First-principles data

Formula & Space group & Case & Functional & Remark & Surface energy [J/m²] \\
\hline
trigonal MgCd$_2$Se$_2$Te & P3m1 & (11$\bar{2}$0) slab, film 6.6 angstroms in thickness & HSE06 & - & 0.33 \\
trigonal V$_2$W & P$\bar{3}$m1 & (10$\bar{1}$0) slab, film 3.7 angstroms in thickness & HSE06 & doubtful: it includes the strain energy of another functional's geometry & 2.95 \\